Simulation summary

At the HSE06 level, Hf1 S2 Se4 Sn2 in P3m1 shows a theoretical minimum direct band gap of 1.721 eV and a harmonic mean of the directional hole effective masses of 0.575 m_e.